Computed values

At the PBE level, Cd₂As₃I (C2/c) (+3% (001) biaxial strain) shows a hole mass (harmonic mean over directions) of 0.444 m_e.

According to EAM (force field), CoPt3Ni2Cu6 (Pmm2) has a bulk modulus of 180 GPa.

At the rSCAN level, Rb₂NaSbCl₆ (Fm3̄m) (at the lattice parameters of Rb₂CuSbCl₆) shows a hole mass (harmonic mean over directions) of 1.965 m_e.

According to EAM (force field), Pd has a bulk modulus of 196 GPa. Measurements on Pd (Fm-3m) find a bulk modulus of 181 GPa (fcc).

According to r²SCAN, a sheet of Sc2Sn2S5 (on the lattice of Sc2Ge2S5) has a mean distance to the nearest neighbour of 2.664 Å, a height between the outermost atoms of 13.15 Å and a mean distance from the Sn site to its 6 nearest neighbours of 2.856 Å.

At the PET-OMAD-S (machine-learned potential) level, GaYN₂ (Cm) shows a volume of 14.1 Å³/atom.

According to r²SCAN, In6PAs2Sb3 (Cm) (+0.5% biaxial strain in the (100) plane) has a lattice constant a of 5.857 Å, a lattice constant b of 5.890 Å, a lattice constant c of 18.38 Å, a density of 6.470 g/cm³, a mean distance to the nearest neighbour of 2.782 Å and a shortest distance from In to its first shell of neighbours of 2.647 Å.

According to GW (G0W0 from PBEsol), BaPbZr₂O₆ (Pmm2) ([001] axis strained uniaxially by +1.6%) has a computed smallest direct gap of 4.793 eV.

According to HSE06, PbHfTa₂Se₈ (Cm) has a computed smallest direct gap of 1.146 eV.

At the PBEsol level, HfNbCN (P4/mmm) shows a density of states within about 0.2 eV of the Fermi level of 0.342 states/eV per atom, a mean Fermi velocity of 8.257 10⁵ m/s, a shear modulus (Hill average) of 198.2 GPa, a Young's modulus (Hill average) of 486.4 GPa, an elastic constant C11 of 515.9 GPa and an elastic constant C12 of 244.4 GPa.

According to HSE06, ordered K₀.₇₅Li₀.₂₅Ge (Pnma) has a computed band gap of 1.79 eV.

According to PET-OMat-S (machine-learned potential), TiGe₃ (Pm3̄n) has a volume of 17.1 Å³/atom.

According to MACE-MPA-0+D3(BJ) (machine-learned potential), BaAl2HfO6 (Imm2) has a volume of 11.1 Å³/atom.

At the PBE level, ordered Cd₀.₅Zn₀.₅S (P3m1) shows a computed smallest direct gap of 1.312 eV.

According to PBE, calcite-type VBO₃ (R3̄c) has an elastic Debye temperature of 769.7 K.

According to rev-vdW-DF2, ordered PbS₀.₅Se₀.₅ (P4/nmm) has a formation energy of -0.61 eV/atom.

At the PBE level, Cs₂GeCl₃I₃ (R3m) ([0001] axis strained uniaxially by +0.75%) shows an energy relative to the unstrained cell of 0.069 meV/atom and a uniaxial stress, positive in tension of 0.076 GPa.

According to LDA, MnCoPdNi (Pmmm) (-2% (100) biaxial strain) has a magnetic moment of 1.34 μB/atom.

According to HSE06, ordered W₀.₇₅Mo₀.₂₅O₃ (Pmm2) (+0.8% (001) biaxial strain) has a computed band gap of 1.43 eV.

According to PBE, GeZnTe₂ (I4/mcm) has a volume of 27.4 Å³/atom.

According to PBE, V₉Co₃Ge₇ (P6̄) has a volume of 13.7 Å³/atom.

According to HSE06, a two-dimensional structure of CdSc₂Se₄ has an electron affinity of 3.75 eV.

According to PBE+D3, Bi₄PO₄I (C2/m) (+1% (010) biaxial strain) has a computed smallest direct gap of 0.289 eV.

According to WC, Sr2ZnWO6 (P21/c) (-0.75% biaxial strain in the (001) plane) has a computed smallest direct gap of 3.158 eV.